According to HSE, CaIn2O4 (Cmcm) has a longest distance from Ca to its first shell of neighbours of 2.483 Å.
According to SOGGA11, CsNa2SbSe2S2 (Fmm2) has a hole mass (harmonic mean over directions) of 2.246 m_e.